Simulation summary

Q: What does DFT (r2SCAN) give for NaBaClF₂ (space group No. 99)?
A: The CBM effective mass is 0.57 m_0.

Q: What does DFT (r2SCAN) give for Fe₂C₂N₃H₃F₅ (space group No. 15)?
A: The mean Bader effective charge Q_B of Fe is 1.85 e, the mean Bader effective charge Q_B of C is 1.12 e, the mean Bader effective charge Q_B of N is -1.01 e, the mean Bader effective charge Q_B of H is 0.31 e and the mean Bader effective charge Q_B of F is -0.77 e.

Task: estimate the r2SCAN + spin-orbit coupling result for KHgSbS₃ (space group No. 15).
Answer: valence-band spin splitting 0.00 meV, spin-splitting parameter α of the valence band 0.00 eV Å, spin splitting Δ_CB 0.00 meV and spin-splitting coefficient α for conduction electrons 0.00 eV Å

Task: estimate the DFT (r2SCAN) result for Nb₅Ru₆In (space group No. 10).
Answer: ΔE_f -0.27 eV atom⁻¹

Task: estimate the DFT (r2SCAN) result for Ti3Bi (space group Cmcm).
Answer: Ti 3d orbital occupancy per atom 3.0, occupied Ti 3d band centre relative to E_F -1.36 eV, Bi 6s orbital occupancy per atom 1.6, occupied Bi 6s band centre relative to E_F -12.15 eV, Bi 6p orbital occupancy per atom 3.8 and occupied Bi 6p band centre relative to E_F -4.01 eV

Q: What does DFT (r2SCAN) give for BaCa (space group No. 129)?
A: The Ba-site V_zz is -0.73 ×10²¹ V/m², the EFG asymmetry parameter η at the Ba site is 0.00, the modulus of the barium nuclear quadrupole coupling e²Qq/h is 4.16 MHz, the frequency of the uppermost Ba NQR line is 2.08 MHz, the Ca-site V_zz is 0.79 ×10²¹ V/m² and the EFG asymmetry parameter η at the Ca site is 0.00.

Q: What does DFT (r2SCAN) give for Ba2Mg4InSi3 (space group P-4m2)?
A: The calculated band gap E_g is 0.00 eV.

Q: What does DFT (r2SCAN) give for Sb₂O₂Se (space group No. 139)?
A: The electron mass m* in the basal (ab) plane is 0.17 m_0 and the conduction-band effective mass along c is 0.37 m_0.